compound	space group	theory	volume [Å³ per atom]
GaInCu$_{2}$O$_{4}$	R$\bar{3}$m	GGA-PBEsol	12.3